Simulation summary

## gas-phase ligand exchange between AlCl₃ and Zn(C₂H₅)₂ to form Al(C₂H₅)Cl₂ and Zn(C₂H₅)Cl
ωB97X-D3(BJ) results
reaction entropy at 298 K and 1 bar: 9.3 J/(mol K)
zero-point contribution to the reaction enthalpy: 1.3 kJ/mol

## the gas-phase abstraction VOCl3 + SiH3 → VOCl2 + SiH3Cl
ωB97X-D3(BJ) results
reaction entropy at 298 K and 1 bar: 18.8 J/(mol K)
zero-point contribution to the reaction enthalpy: 6.6 kJ/mol

## gas-phase ligand exchange between MoOCl₄ and BH₃ to form MoH(O)Cl₃ and BH₂Cl
ωB97X-D3(BJ) results
reaction entropy at 298 K and 1 bar: 31.7 J/(mol K)
zero-point contribution to the reaction enthalpy: 4.4 kJ/mol

## gas-phase conversion of HfCl₄ to Hf(OOH)Cl₃ via protonolysis by H₂O₂ with release of HCl
ωB97X-D3(BJ) results
reaction entropy at 298 K and 1 bar: -2.1 J/(mol K)
zero-point contribution to the reaction enthalpy: -9.0 kJ/mol

## gas-phase protolysis Rh(acac)3 + HCl → Rh(acac)2Cl + Hacac, Hacac: acetylacetone (enol), acac: acetylacetonate
ωB97X-D3(BJ) results
reaction entropy at 298 K and 1 bar: 58.9 J/(mol K)
zero-point contribution to the reaction enthalpy: 9.1 kJ/mol

## homogeneous gas-phase conversion of Ir(acac)(CO)₂ and SiH₂Cl₂ into IrH(CO)₂ and SiHCl₂OC(CH₃)(CHC(CH₃)(O)) by exchange of ligands, acac: acetylacetonate
ωB97X-D3(BJ) results
reaction entropy at 298 K and 1 bar: 26.5 J/(mol K)
zero-point contribution to the reaction enthalpy: -3.0 kJ/mol

## vapor-phase abstraction reaction of SiH₄ with bromine atoms producing SiH₃ and HBr
ωB97X-D3(BJ) results
reaction entropy at 298 K and 1 bar: 36.0 J/(mol K)
zero-point contribution to the reaction enthalpy: -10.3 kJ/mol

## gas-phase reaction Ru(chd)(CO)2 + Si(NH2)(OSiH3)3 → RuH(NHSi(OSiH3)3)(chd)(CO)2, second reactant: a molecular model of an amino group on oxide; surface modeled: silicon oxynitride; chd: 1,3-cyclohexadiene
ωB97X-D3(BJ) results
remark: the pair has a much lower bound form, so the molecule may stay on the site instead; a species has a lower, rearranged form; the path may end in a higher isomer of the product
reaction entropy at 298 K and 1 bar: -220.6 J/(mol K)
zero-point contribution to the reaction enthalpy: -0.3 kJ/mol

## gas-phase conversion of RuOF₄ to RuO(N(CH₃)₂)F₃ by SiH₃N(CH₃)₂ with SiH₃F as the byproduct
ωB97X-D3(BJ) results
reaction entropy at 298 K and 1 bar: -1.1 J/(mol K)
zero-point contribution to the reaction enthalpy: 0.8 kJ/mol

## gas-phase insertion pathway from RhCl(PF₃)₂ + SiF₂ to Rh(SiClF₂)(PF₃)₂
ωB97X-D3(BJ) results
remark: the bond is only partly broken in the product
reaction entropy at 298 K and 1 bar: -175.6 J/(mol K)
zero-point contribution to the reaction enthalpy: 6.2 kJ/mol

## the gas-phase ligand exchange MoCl4 + SiH2Cl2 → MoHCl3 + SiHCl3
ωB97X-D3(BJ) results
reaction entropy at 298 K and 1 bar: 8.0 J/(mol K)
zero-point contribution to the reaction enthalpy: -2.3 kJ/mol

## the gas-phase protolysis Si(CH3)4 + HCOOH → Si(CH3)3(OCHO) + CH4
ωB97X-D3(BJ) results
reaction entropy at 298 K and 1 bar: -7.6 J/(mol K)
zero-point contribution to the reaction enthalpy: -3.0 kJ/mol

## the gas-phase silylation ScCl3 + Si2H6 → Sc(SiH3)Cl2 + SiH3Cl
ωB97X-D3(BJ) results
reaction entropy at 298 K and 1 bar: 22.4 J/(mol K)
zero-point contribution to the reaction enthalpy: -1.2 kJ/mol

## addition WO₂Cl₂(g) + N₂H₄(g) → WO(NH₂NH)(OH)Cl₂(g)
ωB97X-D3(BJ) results
reaction entropy at 298 K and 1 bar: -174.5 J/(mol K)
zero-point contribution to the reaction enthalpy: 5.2 kJ/mol

## gas-phase reaction Hf(CH3O)(MeCp)2(CH3) + cyclo[NHSiH2NHSiH2] → Hf(cyclo[NSiH2NHSiH2])(MeCp)2(CH3) + CH3OH, second reactant: a molecular model of a silazane ring of two Si; surface modeled: silicon nitride
ωB97X-D3(BJ) results
remark: a structure keeps a stray imaginary mode
reaction entropy at 298 K and 1 bar: -21.1 J/(mol K)
zero-point contribution to the reaction enthalpy: 3.0 kJ/mol

## gas-phase ligand exchange between HfI₄ and AlH(CH₃)₂ to form HfHI₃ and Al(CH₃)₂I
ωB97X-D3(BJ) results
reaction entropy at 298 K and 1 bar: 22.6 J/(mol K)
zero-point contribution to the reaction enthalpy: 1.5 kJ/mol

## gas-phase protolysis Ir(C2H4)2Cp + HCl → Ir(C2H4)2Cl + CpH
ωB97X-D3(BJ) results
reaction entropy at 298 K and 1 bar: 41.4 J/(mol K)
zero-point contribution to the reaction enthalpy: 5.9 kJ/mol

## the gas-phase oxidative addition Ru(acac)2(CO) + HCl → RuH(acac)2Cl(CO), acac: acetylacetonate
ωB97X-D3(BJ) results
remark: a species has a lower, rearranged form
reaction entropy at 298 K and 1 bar: -144.5 J/(mol K)
zero-point contribution to the reaction enthalpy: 9.4 kJ/mol

## the gas-phase ligand exchange Ni(acac)2 + AlCl3 → Ni(acac)Cl + Al(acac)Cl2, acac: acetylacetonate
ωB97X-D3(BJ) results
remark: a ground state's spin is unsure
reaction entropy at 298 K and 1 bar: 6.1 J/(mol K)
zero-point contribution to the reaction enthalpy: 2.3 kJ/mol

## gas-phase ligand exchange between SiH₂I₂ and Al(CH₃)₃ to form SiH₂ICH₃ and Al(CH₃)₂I
ωB97X-D3(BJ) results
reaction entropy at 298 K and 1 bar: 7.1 J/(mol K)
zero-point contribution to the reaction enthalpy: 5.3 kJ/mol

## gas-phase silyl group transfer between AlH(CH₃)₂ and SiH₄ producing AlH(SiH₃)(CH₃) and CH₄
ωB97X-D3(BJ) results
reaction entropy at 298 K and 1 bar: 8.9 J/(mol K)
zero-point contribution to the reaction enthalpy: 6.7 kJ/mol

## gas-phase reaction Hf(MeCp)2(CH3)2 + SiH3NHSiH3 → Hf(N(SiH3)2)(MeCp)2(CH3) + CH4, second reactant: a molecular model of an imide bridge; surface modeled: silicon nitride
ωB97X-D3(BJ) results
reaction entropy at 298 K and 1 bar: -67.4 J/(mol K)
zero-point contribution to the reaction enthalpy: 4.7 kJ/mol

## addition RuO₄(g) + N₂H₄(g) → RuO₃(NH₂NH)(OH)(g)
ωB97X-D3(BJ) results
remark: a species has a lower, rearranged form
reaction entropy at 298 K and 1 bar: -142.4 J/(mol K)
zero-point contribution to the reaction enthalpy: 4.4 kJ/mol

## gas-phase abstraction Pt(MeCp)(CH3)3 + OH → Pt(cyclo[C(CH2)CHCHCHCH])(CH3)3 + H2O
ωB97X-D3(BJ) results
reaction entropy at 298 K and 1 bar: 1.1 J/(mol K)
zero-point contribution to the reaction enthalpy: -2.0 kJ/mol

## the gas-phase abstraction InF3 + SiCl3 → InF2 + SiCl3F
ωB97X-D3(BJ) results
reaction entropy at 298 K and 1 bar: -6.3 J/(mol K)
zero-point contribution to the reaction enthalpy: 3.4 kJ/mol

## the gas-phase silylation RuCp2 + SiH4 → Ru(SiH3)Cp + CpH
ωB97X-D3(BJ) results
reaction entropy at 298 K and 1 bar: 78.2 J/(mol K)
zero-point contribution to the reaction enthalpy: 0.8 kJ/mol

## the gas-phase ligand exchange WCl6 + AlH(CH3)2 → WHCl5 + Al(CH3)2Cl
ωB97X-D3(BJ) results
reaction entropy at 298 K and 1 bar: 32.8 J/(mol K)
zero-point contribution to the reaction enthalpy: 7.9 kJ/mol

## the gas-phase protolysis WH2Cp2 + HCOOH → WH(HCOO)Cp2 + H2
ωB97X-D3(BJ) results
reaction entropy at 298 K and 1 bar: -50.1 J/(mol K)
zero-point contribution to the reaction enthalpy: -18.5 kJ/mol

## gas-phase reaction CH3CH2SH + Si(OH)(OSiH3)3 → H2O + Si(OSiH3)3(SCH2CH3), second reactant: a molecular model of a lone silanol; surface modeled: silica
ωB97X-D3(BJ) results
reaction entropy at 298 K and 1 bar: -47.7 J/(mol K)
zero-point contribution to the reaction enthalpy: 2.1 kJ/mol

## gas-phase ligand exchange SiH3N(CH3)2 + AlH(CH3)2 → SiH4 + Al(N(CH3)2)(CH3)2
ωB97X-D3(BJ) results
reaction entropy at 298 K and 1 bar: -39.6 J/(mol K)
zero-point contribution to the reaction enthalpy: 1.2 kJ/mol

## addition RuO₄(g) + H₂(g) → RuH(O)₃(OH)(g)
ωB97X-D3(BJ) results
remark: a species has a lower, rearranged form
reaction entropy at 298 K and 1 bar: -98.0 J/(mol K)
zero-point contribution to the reaction enthalpy: 23.7 kJ/mol

## gas-phase reaction Si(CH3)3(N(CH3)2) + cyclo[CH2SiH2CH2SiH2] → Si(CH3)3(CH2SiH2CH2SiH2N(CH3)2), second reactant: a molecular model of a carbosilane ring of two Si; surface modeled: a low-k organosilicate
ωB97X-D3(BJ) results
reaction entropy at 298 K and 1 bar: -166.9 J/(mol K)
zero-point contribution to the reaction enthalpy: 8.1 kJ/mol